We ran rev-vdW-DF2 on HCHO(ads) on CO-precovered Mo(110) with a CO areal density of 12.5 × 10^14 cm⁻² (slab area 1.12 × 10⁻¹⁴ cm² per cell) and found that its nearest surface Mo distance from adsorbate C is 2.19 Å, its nearest surface Mo distance from adsorbate O is 2.09 Å, its adsorbate C–H bond length is 1.09 Å and its adsorbate C–O bond length is 1.42 Å.